Simulation summary

| crystal | symmetry | theory | remark | CBM effective mass [m_0] |
|---|---|---|---|---|
| C4H12F4O2Se2Sn2 | No. 2 | PBEsol+D3(BJ) | doubtful: the cell may not be fully relaxed | 1.53 |
| PbCdZnSe3 | No. 156 | DFT-PBEsol | - | 0.52 |
| C5H9NO3S | No. 1 | rVV10 | - | 3.34 |
| C4Te6 | No. 14 | rVV10 | - | 0.64 |